Calculated properties

Task: estimate the HSE06 hybrid DFT result for cubic CoInSb in F-43m, #216.
Answer: lowest optical phonon at the zone centre (negative if imaginary) 141.9 cm⁻¹